First-principles data

Task: estimate the PBEsol result for monoclinic Cs2O6BrCl(010) [No. 8] (d_slab = 12.8 Å).
Answer: electron affinity 2.3 eV

Experimentally, bulk HfO2 (phase not stated) has a band gap of 5.55 eV.
Task: estimate the r2SCAN result for anatase hafnium oxide(001) (d_slab = 10.6 Å).
Answer: calculated E_gap 4.0 eV

Experimentally, ZrO2 (phase not stated) has an electron affinity of 2.07 eV.
Task: estimate the PBE result for anatase-type zirconia(110) (d_slab = 5.7 Å).
Answer: electron affinity 2.7 eV

Task: estimate the LDA result for Se incorporated on the I sublattice (site 3 of 6) in 6H-cadmium iodide [No. 156] (with 16.7% selenium).
Answer: net spin magnetisation per cell 1 Bohr magnetons and largest atomic spin magnetic moment 0.433 Bohr magnetons